Calculated properties

According to r2SCAN, the calcium–beryllium complex (Ca_Ga–Be_i) in hexagonal gallium nitride (charge +1, C1 but nearly Cs symmetry, local vibrational mode: the 5th highest of 9 found about its light atoms, in a phonon gap) (remark: further local modes may be missing) has a share of the mode's kinetic energy (on a nearby N, the highest in share of 3 such) of 0.18, a share of the mode's kinetic energy (on an N 1.59 Å from the defect's Be) of 0.15, a share of the mode's kinetic energy (on an N 1.67 Å from the defect's Be) of 0.15, a share of the mode's kinetic energy (on the defect's Be) of 0.10, a share of the mode's kinetic energy (on a nearby N, the 2nd highest in share of 3 such) of 0.07 and a share of the mode's kinetic energy (on an N 1.68 Å from the defect's Be) of 0.07.